Computed values

Pca2₁ Hf0.5Zr0.5O2 with 6.25% Sr on cation sites, compensated by vacancies on 3.12% of O sites, biaxially strained (0%) (001) film, one Hf15Zr15Sr2O62 special quasi-random supercell, monodomain state, direction 1 the long axis and direction 3 the polar axis, with P measured from fluorite by DFT-LDA (remark: not checked against measurements) → e33 piezoelectric coefficient -1.59 C/m², e31 piezoelectric coefficient -0.83 C/m², e32 piezoelectric coefficient -1.72 C/m², e15 piezoelectric coefficient -0.14 C/m², e24 piezoelectric coefficient 0.59 C/m²
Pca2₁ ZrO2 with 6.25% Gd on cation sites, compensated by vacancies on 1.56% of O sites, biaxially strained (-2%) (001) film, one Zr30Gd2O63 special quasi-random supercell, monodomain state, direction 1 the long axis and direction 3 the polar axis, with P measured from fluorite by r2SCAN meta-GGA (remark: not checked against measurements; functionals disagree widely) → e33 piezoelectric coefficient -0.03 C/m²
Sc-doped wurtzite AlN with Sc on 25% of cation sites, film orientation (0001), +1% biaxial strain, single quasi-random Al36Sc12N48 supercell, mono-domain by r2SCAN meta-GGA (remark: not checked against measurements) → e33 piezoelectric coefficient 2.48 C/m², e31 piezoelectric coefficient -0.66 C/m², e15 piezoelectric coefficient -0.18 C/m², e31,f -2.03 C/m²
Pca2₁ Hf0.5Zr0.5O2 with 18.8% Sc on cation sites, compensated by vacancies on 4.69% of O sites, at zero stress, single quasirandom Hf13Zr13Sc6O61 supercell without domain walls, tensor axes: 1 long axis, 3 along P (P = 0 in fluorite) by DFT (PBEsol) (remark: not checked against measurements; the polar phase is strongly distorted; a more distorted form of the stress-free polar phase is lower; functionals disagree widely) → e33 piezoelectric coefficient 0.02 C/m²